r2SCAN run on rhombohedral Rb2Au6SnSi [R3m, no. 160] (remark: doubtful: the cell and its end members may not have kept one structure) finished: ΔE_mix vs. R3m RbAu3Si and R3m RbAu3Sn = -2.757 meV per atom